Calculated properties

When the Ga vacancy (VGa) in zincblende GaAs (#216) (charge -2, spin 1/2, about C3v symmetry, nucleus: Ga with 4 As at 2.43 to 2.48 Å, 4.61 Å from the atom with the most spin, mean of 6 alike) is calculated with DD-PBE0 on HSE06 geometries (remark: sensitive to the k-mesh), the N↑ − N↓ in the atom's Voronoi cell is 0.000 electrons.

We ran r2SCAN on Ga on the Sr site (GaSr) in cubic SrTiO₃ (#221) and found that its nearest-neighbor Ga-O distance (charge state +1) is 1.96 Å and its displacement of Ga from the lattice site in charge state +1 is 1.07 Å.

We ran PBE0-D3(BJ)//ωB97X-D3(BJ) on the gas-phase dissociative ionization e⁻ + AlMe(SMe) → AlMe⁺ + SMe + 2 e⁻ (remark: not checked against measurements) and found that its thermochemical reaction threshold ΔE(0 K) is 10.09 eV.

When gaseous Al(NH2) (name: amidoaluminium) is calculated with ωB97M-V//ωB97X-D3(BJ), the energy change of the cation on relaxation from the neutral geometry is -0.08 eV.

We ran ωB97M(2)//PBE0-D3(BJ) on the gas-phase reaction MeCpH → cyclo[C(CH2)CH2CHCHCH] + H (MeCpH: 1-methylcyclopentadiene) (remark: not checked against measurements) and found that its enthalpy change for the reaction at 298 K is 346.3 kJ mol⁻¹.

When a Ge dangling-bond site (backing atoms Ge, Ge, O) with incorporated hydrogen in the vicinity of the interface of HfO₂ with (001)-oriented Ge (0.3 Å deep in Ge, interface 2, bottom Ge(001)/HfO₂ interface) is calculated with r2SCAN (remark: one site in one model; a lower structure may be missing; not checked against measurements), the binding energy referenced to interstitial hydrogen 5.3 Å inside the germanium (positive when bound, Fermi level at the germanium valence band edge) is 1.87 eV, the E_bind w.r.t. interstitial H lying 5.3 Å into the Ge (mid-gap Fermi energy in Ge, positive for exothermic binding) is 1.87 eV and the binding energy E_B in the n-type limit (E_F at the Ge CBM, reference: H interstitial 5.3 Å into the Ge, positive means bound) is 1.72 eV.

We ran transition-state theory on r2SCAN+rVV10 (no better than guessing on published processes) on the initial uptake of (benzene)(1,3-cyclohexadiene)ruthenium after the inhibitor acetylacetone (enol) (100 Pa; a full layer wherever it stays) on adsorbate-free TiN(100) paired with non-crystalline SiO₂ bearing 4.1 OH per square nanometre (precursor partial pressure 10 Pa) (remark: this method missed its lab check on sticking probabilities; first steps on ideal surfaces, not a film's selectivity; one patch of a glass that a learned potential made; the limits are for a further step that takes 1 s or no time; the slab has a lower form; this approach missed its lab check on selectivity; uptake on SiO2 may be too low; uptake on TiN(100) may be too low) and found that its lower-bound estimate of the decadic logarithm of the uptake-rate ratio of TiN(100) to SiO₂ at 150 °C is -60.9, its lower-bound estimate of the decadic logarithm of the uptake-rate ratio of TiN(100) to SiO₂ at 250 °C is -49.2, its lower-bound estimate of the decadic logarithm of the uptake-rate ratio of TiN(100) to SiO₂ at 350 °C is -41.2, its log10 of the TiN(100)/SiO₂ uptake rate ratio, upper limit, at 150 °C is -58.2, its log10 of the TiN(100)/SiO₂ uptake rate ratio, upper limit, at 250 °C is -44.4 and its log10 of the TiN(100)/SiO₂ uptake rate ratio, upper limit, at 350 °C is -35.0.

We ran HSE06 on a pair made of B on the Ga site and F on the N site (BGa–FN) in hexagonal GaN (lowest-energy structure taken separately for each charge) (remark: not checked against measurements) and found that its algebraically smallest eigenvalue of P_ij, the elastic dipole tensor, in the 0 charge state (positive if the crystal expands) is -19.7 eV, its intermediate eigenvalue of the elastic dipole tensor in charge state 0 (positive for lattice expansion) is -19.7 eV and its highest principal component of the elastic dipole tensor, P_max (charge state 0, positive for expansion of the host) is 12.7 eV.

We ran transition-state theory on PBE0-D3(BJ) on the gas-phase reaction TaCl4(NiPr2) → TaCl4(NHiPr) + propene (remark: not checked against measurements) and found that its base-10 logarithm of the high-pressure limiting rate constant (in s⁻¹) at 200 °C is -8.2, its base-10 logarithm of the high-pressure limiting rate constant (in s⁻¹) at 300 °C is -4.3 and its base-10 logarithm of the high-pressure limiting rate constant (in s⁻¹) at 400 °C is -1.5.

We ran harmonic transition-state theory on optB88-vdW//rev-vdW-DF2 on the loss of one H atom from adsorbed CH₂C(O)CHC(CH₂)O to the Ru(0001) surface, leaving CH₂C(O)CHC(CH)O* and H*, at a CO precoverage of 3.9 per nm² (slab area 1.02 × 10⁻¹⁴ cm² per cell) (remark: the same calculation in rev-vdW-DF2 missed its lab check on clean surfaces' barriers) and found that its log10(k_f/s⁻¹) at 200 °C is 3.2, its log10(k_f/s⁻¹) at 300 °C is 5.0, its log10(k_f/s⁻¹) at 400 °C is 6.3 and its log10 of the reverse rate constant in s⁻¹ at 300 °C, per site at unit coverages is 7.4.

We ran HSE06 on oxygen atom at a regular site near the amorphous Al₂O₃/amorphous InGa₃Zn₂O₈ interface (2.4 Å into the amorphous InGa3Zn2O8 from interface 1, total charge +1, reaction: O-H → H on another O, sought towards the channel's middle) (remark: one path at one site in one model; not checked against measurements) and found that its activation barrier in the forward direction is 0.05 eV, its reverse energy barrier is 0.18 eV and its energy change of the reaction (products minus reactants) is -0.13 eV.

We ran r2SCAN+rVV10 on an N atom (in a molecule with no bond to the surface; bonded to H, C and Si; accepting an H bond from O) of intact adsorbed SiH2(NHtBu)2 on amorphous SiO2 with 4.1 OH per nm² (coverage 0.69 per nm²) (remark: one small patch, and a learned potential made the glass; the surface is metastable, as it has a lower form) and found that its length of the N–H bond is 1.02 Å, its length of the N–C bond is 1.49 Å, its length of the N–Si bond is 1.74 Å, its hydrogen-bond distance to the H of the donor O–H group is 1.78 Å and its z coordinate relative to the highest non-hydrogen atom of the slab without adsorbate is 0.3 Å.

When polar orthorhombic (Pca21) Hf0.5Zr0.5O2 with In on 6.25% of the cation sites and Ta on 6.25% of the cation sites (stress-free, one quasi-random Hf14Zr14In2Ta2O64 cell, uniform polarization reversal with the polar and spacer layers swapping roles) is calculated with r2SCAN+rVV10 (remark: this method missed its lab check; another path to the same state is lower; real films switch at far lower fields), the forward-switching intrinsic E_c, from the steepest gradient of the energy–polarization path is 14.1 MV/cm and the intrinsic coercive field from the maximum slope of the switching path, backward is 14.6 MV/cm.

When a C atom (bonded to 2 H and 2 C) of intact adsorbed Si(nPr)Cl3 on bare Mo(110) (coverage 0.89 per nm²) is calculated with RPBE ΔSCF on r2SCAN+rVV10 geometries (remark: not checked against measurements; at best metastable, as a reacted form is lower), the core-level C 1s binding-energy shift (relative to C bonded to 2 H and 2 C in gaseous Si(nPr)Cl3, after adding the adsorbate-free surface's work function) is -1.16 eV.

When a pair made of an interstitial H atom and an interstitial H atom (Hᵢ–Hᵢ) in 4H-SiC (4H polytype, charge 0, C3v symmetry, atom: one of the defect's two H, with 1 H as neighbours) is calculated with r2SCAN, the Einstein frequency along the stiffest axis (all other atoms fixed) is 3003 1/cm, the middle principal Einstein frequency of the atom with the rest of the lattice held fixed is 714 1/cm and the lowest vibrational wavenumber from the single-atom partial Hessian (all other atoms frozen) is 702 1/cm.

When the reaction Al(NH3)* + 3 F* → Al vacancy + AlF3(NH3)(g) at a top Al atom (originally bonded to 5 F) on α-AlF₃(011̄2), 5c site (periodic surface cell, 1.92 nm² in area) is calculated with HSE06-D3(BJ)//r2SCAN+rVV10 (remark: not checked against measurements), the energy required for desorption of the etch product is 5.81 eV.